formula & symmetry & system & functional & remark & result & experimental value \\
\hline
CrSnS$_3$ & #161 & - & DFT-r2SCAN & - & energy of formation -0.65 eV/atom & - \\
Sr3O2 & P4/mmm & - & DFT-r2SCAN & - & largest atomic moment 0.05 μB; magnetisation 0.00 T; size of the spin polarisation at Fermi level 40 %; lead of parallel spins over the best other order 15 meV per magnetic atom & - \\
Ti$_3$VN$_4$ & #221 & - & DFT-r2SCAN & - & volume 9.4 Å³/atom & - \\
LuNi$_2$O$_4$ & #227 & - & DFT-r2SCAN & - & density 7.56 g/cm³; energy above competing phases 160 meV/atom; cohesive energy 5.53 eV/atom; states at Fermi level 0.53 per eV per atom & - \\
Rb$_3$SeS$_2$ & #71 & - & r2SCAN+rVV10 & - & net moment 0.00 μB/atom & - \\
BaLaCu2O4 & Cmmm & - & DFT-HSE06 & - & volume 15.6 Å³/atom & - \\
Ag$_2$Be$_2$SnS$_5$ & #4 & - & r2SCAN+rVV10 & - & volume 19.4 Å³/atom & - \\
marcasite-type osmium diphosphide & - & - & r2SCAN+rVV10 & - & net moment 0.00 μB/atom & - \\
CrP$_2$N$_5$ & #1 & - & r2SCAN+rVV10 & - & energy of formation -0.48 eV/atom & - \\
Fr$_3$KPt$_2$BiSb$_3$ & #31 & (001)-oriented surface & r2SCAN+rVV10 & - & surface energy 0.33 J/m2 & - \\
Si$_2$O$_3$Se & #46 & - & DFT-r2SCAN & - & net moment 0.00 μB/atom & - \\
Ba$_3$B$_2$ & #139 & - & DFT-r2SCAN & - & largest atomic moment 0.11 μB; magnetisation 0.00 T; size of the spin polarisation at Fermi level 0.00 %; lead of parallel spins over the best other order -19 meV per magnetic atom & - \\
PrAuSbAs & P4/nmm & - & DFT-r2SCAN & - & density 9.29 g/cm³; energy above competing phases 76 meV/atom; states at Fermi level 0.14 per eV per atom & - \\
Ba10Ni5O17 & Immm & - & DFT-r2SCAN & - & centre of the filled O p states -2.23 eV & - \\
Ni$_2$SbTe & #187 & (20$\bar{2}$1)-oriented surface, without spin polarization & DFT-r2SCAN & - & surface energy 0.62 J/m2 & - \\
TiF$_4$ (titanium tetrafluoride) & #176 & - & r2SCAN+U+rVV10 & - & density 2.83 g/cm³ & TiF4 (Pnma): density 2.798 g/cm³ (293.7 K) \\
InMoO & #2 & - & DFT-r2SCAN & - & net moment 0.00 μB/atom & - \\
Zr3PtB3 & Cm & no spin & DFT-r2SCAN & - & energy of formation -0.96 eV/atom & - \\
CeMnCl6 & P2/c & - & DFT-HSE06 & - & net moment 0.00 μB/atom & - \\
rock salt cobalt(II) oxide & #225 & transition: Néel & HSE06 fit to orders & - & mean-field Néel temperature by the fit to orders in HSE06 342 K; Curie-Weiss temperature by the fit to orders in HSE06 -171 K; magnon bandwidth by the fit to orders in HSE06 67 meV; magnon speed by the fit to orders in HSE06 19.0 km/s & Curie-Weiss temperature -330 K (fcc magnetic ion lattice) \\
cubic perovskite potassium tantalate & - & (211)-oriented surface & DFT-PBEsol & - & surface energy 1.02 J/m2 & - \\
Ni$_{14}$O$_{13}$F$_2$ & #166 & transition: Néel & HSE06 fit to orders & - & Curie-Weiss temperature by the fit to orders in HSE06 -369 K & - \\
Si3O4N2H2 & I-42m & - & r2SCAN+rVV10 & - & volume 14.6 Å³/atom & - \\
Ti$_4$Mn$_3$Fe & #229 & - & DFT-r2SCAN & - & theoretical band gap 0.00 eV & - \\
CrGe4 & P4/mmm & - & DFT-r2SCAN & - & density 6.45 g/cm³; energy above competing phases 222 meV/atom; cohesive energy 3.58 eV/atom; states at Fermi level 0.38 per eV per atom & - \\
BiScO$_4$ & #13 & - & DFT-r2SCAN & - & energy of formation -2.14 eV/atom & - \\
Ti$_2$GeO$_3$ & #123 & - & r2SCAN+U & the magnetic order is undecided & net moment 0.00 μB/atom & - \\
ScV$_2$Ge & #63 & - & DFT-r2SCAN & - & net moment 0.00 μB/atom & - \\
Sr$_2$AgF$_7$ & #14 & - & DFT-r2SCAN & - & energy of formation -3.01 eV/atom & - \\
MgTaO & #11 & - & DFT-r2SCAN & - & density 9.93 g/cm³; energy above competing phases 61 meV/atom; cohesive energy 6.09 eV/atom; states at Fermi level 0.43 per eV per atom & - \\
Ru$_2$CuSn & #143 & - & DFT-r2SCAN & - & energy of formation 0.03 eV/atom & - \\
Ti$_5$Mn$_4$ & #162 & - & DFT-PBEsol & - & shear modulus 56 GPa; Young's modulus 152 GPa & - \\